DFT results

## Sc3P2S (P6_3/mmc)
r2SCAN meta-GGA results
minimum plasma frequency over all directions: 1.38 eV
largest principal plasma frequency: 4.10 eV
a-axis plasma frequency: 4.10 eV
b-axis plasma energy ħω_p: 4.10 eV
c-axis plasma energy ħω_p: 1.38 eV
root-mean-square Fermi speed ⟨v_F²⟩^(1/2): 5.89 10⁵ m/s

## NaSr2Ta3O9(01-12) surface (P-3c1)
r2SCAN meta-GGA results
surface formation energy: 1.29 J/m^2

## Y2O2(CO3) (Cmcm)
HSE06 hybrid DFT results
calculated direct gap Eg^dir: 6.03 eV
calculated band gap with SOC: 6.03 eV

## Ac2MgO4(100) surface (I4/mmm)
r2SCAN meta-GGA results
surface formation energy: 1.13 J/m^2

## In4Sn2RuSi2O9 (I4/mmm)
r2SCANh results
calculated direct gap Eg^dir: 2.07 eV
calculated band gap with SOC: 2.01 eV
ρ: 6.80 g/cc
formation energy ΔEcp relative to the most competing phases: 59 meV per atom

## Ca2Lu2TaN5 (C2)
r2SCAN meta-GGA results
bulk modulus K: 145 GPa

## WC-type VN(11-22) surface
r2SCAN meta-GGA results
surface formation energy: 3.36 J/m^2

## La4Cu2O9 (Pbcn)
r2SCAN+U results
modulus of rigidity: 47 GPa
modulus of elasticity in tension: 125 GPa